GW (G₀W₀@PBE) run on orthorhombic SiGe (Pmma, no. 51) finished: calculated energy gap = 0.78 eV [experimental value: Si0.5Ge0.5 (alloy, amorphous): optical gap = 1.45 eV (film, hydrogenated a-Si,Ge:H, about 50 at.% Ge, glow discharge, Tauc plot)]
PBEsol run on w-BN (P63mc), -0.75% biaxial strain in the (0001) plane finished: strain energy per atom = 2.519 meV/atom, average in-plane stress (σ_xx + σ_yy)/2 (tensile > 0) = -8.429 GPa
PBEsol run on orthorhombic ZnHgSTe (Pmm2, no. 25) finished: min. optical phonon freq. at Γ (imag. as negative) = 31.78 cm⁻¹
PBE run on cubic BaTi2SnO6 (Fm-3m, no. 225) finished: harmonic average of the effective mass of holes over crystal directions = 0.842 m_e
HSEsol run on rhombohedral MnGeO3 (R3c, no. 161), under 10 GPa pressure (remark: not the ground state) finished: magnetization M = 1.00 μB/atom
PBE+D3(BJ) run on tetragonal LuScO2Br2 (P4mm, no. 99), biaxially strained by -2.4% in the (001) plane finished: static k value = 17.2
PBE run on orthorhombic InSbSeTe2 (Imm2, no. 44) finished: mean atomic volume = 29.9 Å³/atom
PBEsol run on monoclinic Ti2PtNiSi2 (P21/m, no. 11) finished: E_f = -0.99 eV/atom